According to SG4, Li10Zn4O9 (space group P42/nmc) has a calculated min. direct gap of 2.381 eV.
At the HSE06 level, ordered In0.4Ga0.6P0.8Sb0.2 (space group Cm) (-1.2% uniaxial strain parallel to [010]) shows a calculated min. direct gap of 1.411 eV.
According to r2SCAN, Sr2GaNbO6 (space group I4/m) (remark: doubtful: two programs disagree under PBEsol) has a harmonic mean of the directional hole effective masses of 1.422 m_e.
According to MS1, Pd4NiAuSn2 (space group Pmmm) has a near-Fermi-level density of states (DOS, window half-width ≈ 0.2 eV) of 0.452 states/eV per atom.
According to HSE06+D3, C18H4Cl4P4S4 (space group P-1) has a volume per atom of 16.0 Å³ per atom.
According to PBEsol, Hg3Zn4S3Te4 (space group R3m) has a volume per atom of 26.8 Å³ per atom.
According to PBEsol, Dy2CuO4 (space group I4/mmm) has a lattice parameter a of 3.832 angstrom, a cell length c of 11.43 angstrom, a volumetric mass density of 8.960 g cm⁻³ and a mean nearest-neighbor separation of 2.100 angstrom.
At the PET-OMAD-S (machine-learned potential) level, Cu2PbS3 (space group Cc) shows a G_Hill of 11.98 GPa, an isotropic Young's modulus in the Voigt–Reuss–Hill (VRH) scheme of 33.87 GPa, a Poisson's ratio (Hill) of 0.414, a polycrystalline P-wave velocity of 3.752 km/s, an aggregate shear-wave velocity V_S of 1.437 km/s and an elastic Debye temperature θ_D of 177.2 K.
At the PET-MAD-S 1.6+D3(BJ) (machine-learned potential) level, Fr2KI3 (space group P-3m1) (P3m1 order with 17% unlike pairs) shows an E_form of -1.88 eV/atom.
According to PET-OMat-S (machine-learned potential), K2ScTlCl6 (space group R3) (R3 chemical order, 80% hetero-pairs) has a max. Γ phonon freq. (computed cell) of 318.3 1/cm and an energy per atom referenced to the R3-ordered phase with 100% unlike pairs of -1.701 meV/atom.
According to PBEsol, In3AlN2As2 (space group P3m1) has a volume per atom of 19.7 Å³ per atom.
According to rVV10, In3Te4 (space group R-3m) (+1.6% uniaxial deformation along [1-100], cell otherwise fixed) has a near-Fermi-level density of states (DOS, window half-width ≈ 0.2 eV) of 0.271 states/eV per atom, an E_strain of 1.663 meV/atom and a σ_uniaxial (tensile > 0) of 0.998 GPa.